Simulation summary

HSEsol gives orthorhombic SrAu$_{2}$Zn$_{2}$ (Fmmm, #69) a density of states within about 0.4 eV of the Fermi level of 0.361 states/eV per atom.